Simulation summary

BaSiH4 (Pnma, #62)
functional: r2SCAN
net moment: 0.00 μB per atom

MgBeSi2N4 (I-4)
functional: r2SCAN
net moment: 0.00 μB per atom

NaYRu3Si3 (P4/nmm, #129)
functional: r2SCAN
net moment: 0.00 μB per atom

MgAlSbSe (Pca2_1, #29)
functional: r2SCAN+rVV10
net moment: 0.00 μB per atom

Dy3Rh4Ge13 (Pm-3n, #223)
functional: r2SCAN
remark: 4f moments left out
net moment: 0.00 μB per atom

double perovskite La2MgSnO6
functional: r2SCAN+rVV10
net moment: 0.00 μB per atom

CrMn4Si2 (P4/nmm, #129)
functional: r2SCAN
net moment: 0.00 μB per atom

K3Y3AgMg4GaSe3S9 (P1, #1)
functional: r2SCAN
net moment: 0.00 μB per atom

NdAl3C3 (P6_3/mmc, #194)
functional: r2SCANh
remark: 4f moments left out
net moment: 0.00 μB per atom

NaBaAl3N4 (P-1, #2)
functional: HSE06
net moment: 0.00 μB per atom

TiV4MoO9 (P-3)
functional: HSE06
net moment: 0.00 μB per atom

Pt2Cu3Be12Ge (Imm2, #44)
functional: r2SCAN
net moment: 0.00 μB per atom